Calculated properties

According to HSE06+D3(BJ), Mg₂CdZnTe₄ (No. 156) (P3m1 atomic arrangement with 20% mixed pairs) has a calculated energy gap of 2.05 eV.

According to DFT-PBE, a two-dimensional (2D) nanosheet of WSSe (under an in-plane biaxial strain of +2.4%) has a calculated energy gap of 1.16 eV.

At the DFT (r2SCAN) level, hexagonal zinc selenide (-1% isotropic strain within the (0001) plane) shows a calculated energy gap of 2.01 eV. As measured, unstrained ZnSe (wurtzite, P63mc) has a band gap of 2.8 eV.

According to DFT (LDA), In₃GaAlP₂As₃ (No. 8) has a calculated energy gap of 0.21 eV.